Calculated properties

Q: What does HSE06 on r2SCAN geometries give for an In atom (bonded to 6 O at 2.04 to 2.33 Å) in amorphous In-Ga oxide (In:Ga = 3:1) (defect-free, quenched sample 6) (remark: such values missed their lab check, which had only other elements; a learned potential made the glass; the sign means little, as η is near 1)?
A: The QCC C_Q for In-115 is 253 MHz.

Q: What does LAK on r2SCAN geometries give for an In atom (bonded to 5 O; 2.77 Å from the defect) at an O vacancy (charge +2; the missing O was bonded to 2 In and 1 Ga; nearest metals In at 2.3 Å, Ga at 2.6 Å, In at 2.8 Å, Zn at 3.0 Å and In at 3.8 Å) in amorphous 4:1:1 indium-gallium-zinc oxide (remark: such values missed their lab check, which had only other elements; a learned potential made the glass)?
A: The QCC C_Q for In-115 is 449 MHz.

Q: What does LAK on r2SCAN geometries give for an In atom (with a share of the trapped electrons; neighbours O at 2.18, 2.21, 2.22 and 2.22 Å; H at 2.14 Å; nearest metal Ga at 2.60 Å; 1.55 Å from the defect) at an O vacancy holding one H (charge -1; as H on metal; the missing O was bonded to 1 In, 2 Ga and 1 Zn; nearest metals In at 1.6 Å, Ga at 2.0 Å, Ga at 2.1 Å, Zn at 2.7 Å and Ga at 3.5 Å) in amorphous 2:3:1 indium-gallium-zinc oxide (remark: such values missed their lab check, which had only other elements; a learned potential made the glass; it may ionize in a larger cell; metals trap two of the electrons, and in HSE06 such forms are almost never as stable as charge +1)?
A: The QCC C_Q for In-115 is -245 MHz and the EFG asymmetry parameter η is 0.52.

Q: What does HSE06 on r2SCAN geometries give for an In atom (bonded to 6 O; 3.40 Å from the defect) at an O vacancy holding two H (charge +2; as one H on metal and a hydroxyl; the missing O was bonded to 2 In and 1 Ga; nearest metals Ga at 1.9 Å, In at 2.2 Å, In at 2.2 Å, In at 3.4 Å and In at 3.7 Å) in amorphous In-Ga oxide (In:Ga = 2:1) (remark: such values missed their lab check, which had only other elements; a learned potential made the glass; the sign means little, as η is near 1)?
A: The QCC C_Q for In-115 is 326 MHz.

Q: What does HSE06 on r2SCAN geometries give for an In atom (bonded to 6 O at 2.12 to 2.37 Å) (the higher in coupling of 2 such) in In-Zn-O in the amorphous phase (In:Zn at. ratio 5:1) (melt-quench model no. 4, without defects) (remark: such values missed their lab check, which had only other elements; a learned potential made the glass)?
A: The QCC C_Q for In-115 is 86 MHz.

Q: What does HSE06 on r2SCAN geometries give for an In atom (neighbours O at 2.07, 2.14, 2.15, 2.19 and 2.34 Å; nearest metal In at 3.29 Å; 2.66 Å from the defect) at an O vacancy (charge +2; the missing O was bonded to 4 In; nearest metals In at 2.2 Å, In at 2.6 Å, In at 2.7 Å, In at 3.1 Å and In at 3.6 Å) in amorphous In-Ga-Zn oxide (In:Ga:Zn = 3:1:1) (remark: such values missed their lab check, which had only other elements; a learned potential made the glass)?
A: The QCC C_Q for In-115 is 152 MHz and the EFG asymmetry parameter η is 0.41.

Task: estimate the r²SCAN result for an In atom (bonded to 5 O; 2.61 Å from the defect) at interstitial H (charge -1; as a hydroxyl; nearest metals In at 2.6 Å, In at 2.6 Å, In at 2.7 Å, In at 2.8 Å and In at 3.1 Å) in amorphous 10:1:1 indium-gallium-zinc oxide (remark: such values missed their lab check, which had only other elements; a learned potential made the glass; it may ionize in a larger cell; metals trap two of the electrons, and in HSE06 such forms are almost never as stable as charge +1).
Answer: QCC C_Q for In-115 -194 MHz and EFG asymmetry parameter η 0.67

Task: estimate the r²SCAN result for an In atom (bonded to 6 O at 2.10 to 2.43 Å) in amorphous 3:2:1 indium-gallium-zinc oxide (melt-quench model no. 7, without defects) (remark: such values missed their lab check, which had only other elements; a learned potential made the glass).
Answer: QCC C_Q for In-115 292 MHz and EFG asymmetry parameter η 0.70

Task: estimate the HSE06 on r2SCAN geometries result for an In atom (bonded to 6 O; 3.67 Å from the defect) at an O vacancy (charge +2; the missing O was bonded to 2 In and 2 Zn; nearest metals Zn at 2.1 Å, In at 2.4 Å, Zn at 2.5 Å, In at 2.7 Å and In at 3.2 Å) in In-Zn-O in the amorphous phase (In:Zn at. ratio 2:1) (remark: such values missed their lab check, which had only other elements; a learned potential made the glass).
Answer: QCC C_Q for In-115 114 MHz

Q: What does LAK on r2SCAN geometries give for an In atom (bonded to 5 O; 2.80 Å from the defect) at interstitial H (charge +1; as a hydroxyl; nearest metals Ga at 2.4 Å, Ga at 2.4 Å, In at 2.8 Å, In at 2.9 Å and Ga at 3.0 Å) in amorphous In-Ga oxide (In:Ga = 1:1) (remark: such values missed their lab check, which had only other elements; a learned potential made the glass; includes a lasting rearrangement of the glass)?
A: The QCC C_Q for In-115 is 126 MHz.

Task: estimate the LAK on r2SCAN geometries result for an In atom (bonded to 5 O; 2.60 Å from the defect) at two interstitial H from a split H2 (charge 0; as one H on metal and a hydroxyl; the metals nearest to either H are In at 1.9 Å, In at 2.1 Å, In at 2.6 Å, In at 2.6 Å and In at 3.1 Å) in amorphous In$_2$O$_3$ (a-In$_2$O$_3$) (remark: such values missed their lab check, which had only other elements; a learned potential made the glass; includes a lasting rearrangement of the glass).
Answer: QCC C_Q for In-115 -323 MHz

Q: What does r²SCAN give for an In atom (bonded to 6 O; to 5 O without the defect; 2.67 Å from the defect) at interstitial H (charge +1; as a hydroxyl; nearest metals Zn at 2.4 Å, In at 2.5 Å, Zn at 2.7 Å, In at 2.7 Å and Ga at 3.0 Å) in amorphous In-Ga-Zn oxide (In:Ga:Zn = 2:1:3) (remark: such values missed their lab check, which had only other elements; a learned potential made the glass; includes a lasting rearrangement of the glass)?
A: The QCC C_Q for In-115 is -265 MHz and the EFG asymmetry parameter η is 0.84.

Q: What does HSE06 on r2SCAN geometries give for an In atom (bonded to 5 O at 2.11 to 2.25 Å) in amorphous In-Zn oxide (In:Zn = 1:2) (defect-free, quenched sample 3) (remark: such values missed their lab check, which had only other elements; a learned potential made the glass)?
A: The QCC C_Q for In-115 is -171 MHz.

Q: What does r²SCAN give for an In atom (bonded to 6 O; 3.85 Å from the defect) at an O vacancy holding one H (charge +1; as H on metal; the missing O was bonded to 1 In and 2 Zn; nearest metals Zn at 1.8 Å, In at 2.1 Å, Zn at 2.4 Å, Zn at 3.4 Å and Zn at 3.5 Å) in In-Zn-O in the amorphous phase (In:Zn at. ratio 1:1) (remark: such values missed their lab check, which had only other elements; a learned potential made the glass; the structure isn't a minimum in HSE06)?
A: The QCC C_Q for In-115 is -192 MHz and the EFG asymmetry parameter η is 0.65.

Task: estimate the r²SCAN result for an In atom (bonded to 6 O at 2.13 to 2.28 Å) in amorphous 2:1:2 indium-gallium-zinc oxide (melt-quench model no. 6, without defects) (remark: such values missed their lab check, which had only other elements; a learned potential made the glass).
Answer: QCC C_Q for In-115 -101 MHz and EFG asymmetry parameter η 0.48